GAM predicts that ordered CuIn₀.₅Ga₀.₅Se₂ in I4̄ has a minimum optical phonon frequency ω_min at the Γ point (imaginary modes negative) of 59.53 cm⁻¹.

r2SCAN meta-GGA gives Al₃B₂As₅ in R3m (+2.4% biaxial strain in the (10-10) plane, other dimensions held) a minimum optical phonon frequency ω_min at the Γ point (imaginary modes negative) of 58.96 cm⁻¹.

r2SCAN meta-GGA gives Mn2CdZnO4 in I-42m (remark: not the ground state) a minimum optical phonon frequency ω_min at the Γ point (imaginary modes negative) of 96.96 cm⁻¹.

r2SCAN meta-GGA gives PtNi₅ in P6̄m2 (remark: doubtful: the run may have ended in a false, metastable or unconverged electronic or spin state) a minimum optical phonon frequency ω_min at the Γ point (imaginary modes negative) of -318.3 cm⁻¹.